Calculated properties

Within DFT-r2SCAN, BaZn6Ge2 (space group P4/mmm) is found to have an electrons per atom (filled shells, Ba 5p) of 6.0, a band centre from the Fermi level (filled shells, Ba 5p) of -13.82 eV, an electrons per atom (filled shells, Zn 3d) of 10, a band centre from the Fermi level (filled shells, Zn 3d) of -7.98 eV, an electrons per atom (filled shells, Ge 4s) of 1.8 and a band centre from the Fermi level (filled shells, Ge 4s) of -8.55 eV.
Within r2SCAN+rVV10, C<sub>6</sub>O<sub>10</sub>N<sub>10</sub>F<sub>2</sub> (space group #14) is found to have an electrons per atom (filled shells, F 2p) of 5.2 and a band centre from the valence band top (filled shells, F 2p) of -5.75 eV.
Within DFT-r2SCAN, Ba<sub>4</sub>Pt<sub>3</sub>Ga (space group #25) is found to have an electrons per atom (filled shells, Ga 4p) of 2.7 and a band centre from the Fermi level (filled shells, Ga 4p) of -1.93 eV.
Within DFT-r2SCAN, LaNi2Zn9 (space group I41/amd) is found to have an electrons per atom (filled shells, La 5d) of 3.1, a band centre from the Fermi level (filled shells, La 5d) of -2.23 eV, an electrons per atom (filled shells, La 4f) of 0.2, a band centre from the Fermi level (filled shells, La 4f) of -1.46 eV, an electrons per atom (filled shells, Ni 3d) of 9.1 and a band centre from the Fermi level (filled shells, Ni 3d) of -1.67 eV.
Within r2SCAN+rVV10, NaInGeS<sub>4</sub> (space group #63) is found to have an electrons per atom (filled shells, S 3p) of 4.7 and a band centre from the valence band top (filled shells, S 3p) of -2.21 eV.
Mg<sub>8</sub>Rh<sub>2</sub>Ag (space group #65) was studied in DFT-r2SCAN, where its electrons per atom (filled shells, Rh 4d) equals 8.9, its band centre from the Fermi level (filled shells, Rh 4d) equals -2.18 eV, its electrons per atom (filled shells, Ag 4d) equals 9.9 and its band centre from the Fermi level (filled shells, Ag 4d) equals -5.41 eV.
Within DFT-r2SCAN, HfCo4Zn (space group F-43m) is found to have an electrons per atom (filled shells, Hf 5d) of 3.5, a band centre from the Fermi level (filled shells, Hf 5d) of -2.91 eV, an electrons per atom (filled shells, Co 3d) of 7.8, a band centre from the Fermi level (filled shells, Co 3d) of -2.74 eV, an electrons per atom (filled shells, Zn 3d) of 9.9 and a band centre from the Fermi level (filled shells, Zn 3d) of -7.47 eV.
Within DFT-r2SCAN, Ba<sub>3</sub>Pd<sub>4</sub>In<sub>4</sub> (space group #217) is found to have an electrons per atom (filled shells, Ba 5p) of 5.9, a band centre from the Fermi level (filled shells, Ba 5p) of -14.08 eV, an electrons per atom (filled shells, Pd 4d) of 9.4, a band centre from the Fermi level (filled shells, Pd 4d) of -2.95 eV, an electrons per atom (filled shells, In 5s) of 1.5 and a band centre from the Fermi level (filled shells, In 5s) of -5.46 eV.